Formula  Space group  Method  Remark  Energy of mixing from BN and BP in the P63mc structure [meV/atom]
B6NP5  P31m  LDA  doubtful: it includes the strain energy of another functional's geometry  170.3
B2NP  Pmc21  PBEsol  -  438.4